| Formula | Symmetry | Functional | E_f [eV/atom] |
|---|---|---|---|
| GaAlNSb | Pmm2 | PBE | -0.16 |